Crystal & Space group & System & Method & Result \\
\hline
As1 Ga3 N2 & No. 44 & - & r2SCAN+D3(BJ) & density of states within about 0.2 eV of the Fermi level 0.030 states/eV per atom \\
Li1 Pb1 Pd2 & No. 225 & with the lattice vectors of LiPd₂Ge & rSCAN & density of states within about 0.2 eV of the Fermi level 0.331 states/eV per atom; mean Fermi velocity 9.850 10⁵ m/s \\